Simulation summary

r²SCAN gives the (150) surface of Pd4Te (Fdd2) an E_surf of 1.09 J m⁻².
r2SCAN+rVV10 gives TbS2 (P4/nmm) a bulk modulus B of 102 GPa.
r²SCAN gives the (11-20) surface of V3MoO6 (R32) an E_surf of 1.63 J m⁻².
a fit to the RPA's screening (on r2SCAN's bands) predicts that Sr5Ta4O15 (P-3m1) has an inverse screening radius of 1.41 Å⁻¹.